DFT results

At the r2SCAN+U level, ClFeO4Se (P4/nmm) shows a net magnetic moment μ of 0.00 μB per atom.
According to DFT-r2SCAN, CeGe2Ni2 (I4/mmm) has a net magnetic moment μ of 0.00 μB per atom.
At the r2SCAN+U level, F6FeNiRb (P312) shows a net magnetic moment μ of 0.33 μB per atom.
According to r2SCAN+rVV10, KCrP2Se7 (C2) has a net magnetic moment μ of 0.00 μB per atom.
At the r2SCAN+U level, CuHgF4 (I4/mcm) shows a net magnetic moment μ of 0.00 μB per atom.
At the DFT-r2SCAN level, CuF5Ge (Immm) shows a net magnetic moment μ of 0.00 μB per atom.
According to DFT-r2SCAN, Co2Pt4Rh3 (C2/m) has a net magnetic moment μ of 0.95 μB per atom.
At the DFT-r2SCAN level, Fe3Pt (Pm-3n) shows a net magnetic moment μ of 2.33 μB per atom. Experiment gives Fe3Pt (Cu3Au type, Pm-3m) a saturation moment per atom of 2.24 μB (0 K, ordered state).
According to r2SCAN+rVV10, Br4Cl2In2Np (C2/m) has a net magnetic moment μ of 0.33 μB per atom.
At the r2SCAN+rVV10 level, MgRuCl6 (P-31m) shows a net magnetic moment μ of 0.00 μB per atom.
According to DFT-r2SCAN, Al2PtSc8 (Immm) has a net magnetic moment μ of 0.00 μB per atom.
At the DFT-r2SCAN level, Ce3NiPt2InSn2 (Amm2) shows a net magnetic moment μ of 0.00 μB per atom.
According to DFT-r2SCAN, LaMn5P3 (Cmcm) has a net magnetic moment μ of 0.00 μB per atom.
At the DFT-r2SCAN level, Ca5Ga2N4 (Cmce) shows a net magnetic moment μ of 0.06 μB per atom.
At the r2SCAN+U level, B2MnNi5O10 (Pmc2_1) shows a net magnetic moment μ of 0.28 μB per atom.
According to r2SCAN+U, CuO6SrTe2 (C2/c) has a net magnetic moment μ of 0.00 μB per atom.